Computed values

At the r2SCAN+rVV10 and r2SCAN level, BaCaTe4 in P4/nbm shows a mean longitudinal polar phonon of 19 meV. At the r2SCAN level, La2Zr2O5Se2 in I4/mmm shows a mean longitudinal polar phonon of 58 meV. At the r2SCAN level, Na2ZrSe3 in C2/m shows a mean longitudinal polar phonon of 29 meV. According to r2SCAN+rVV10 and r2SCAN, Te2SeO7 in Pmn21 has a mean longitudinal polar phonon of 54 meV. At the r2SCAN level, CaZnSi2N4 in I-4 shows a mean longitudinal polar phonon of 74 meV. At the r2SCAN level, Mg3Si9B36C in R3m shows a mean longitudinal polar phonon of 21 meV. According to r2SCAN+rVV10 and r2SCAN, Zr2Se3S in Pmn21 has a mean longitudinal polar phonon of 29 meV. At the r2SCAN level, alpha-NaFeO2-type SrHfN2 shows a mean longitudinal polar phonon of 65 meV. At the r2SCAN level, MgZnO2 in P3m1 shows a mean longitudinal polar phonon of 77 meV. At the r2SCAN level, La2GeS5 in P21/c shows a mean longitudinal polar phonon of 31 meV. According to r2SCAN+rVV10 and r2SCAN, BaSrCa2Sb2O in I4mm has a mean longitudinal polar phonon of 27 meV. According to r2SCAN, sulvanite Cu3NbS4 has a mean longitudinal polar phonon of 52 meV. According to r2SCAN, MgSb2O6 in P42/mnm has a mean longitudinal polar phonon of 78 meV. According to r2SCAN+rVV10 and r2SCAN, LuSBr in Pmmn has a mean longitudinal polar phonon of 29 meV. At the r2SCAN level, wurtzite BeS in P63mc shows a mean longitudinal polar phonon of 83 meV. According to r2SCAN, Ca2ZnPN in P21/m has a mean longitudinal polar phonon of 47 meV.